TaCl5 + SiH4 → Ta(SiH3)Cl4 + HCl (silylation, gas phase) by ωB97X-D3(BJ) → entropy of activation at 298 K and 1 bar (singlet pathway, from separated reactants) -128.8 J/(mol K), ZPE contribution to ΔH‡ relative to the separated reactants on the singlet surface -1.4 kJ/mol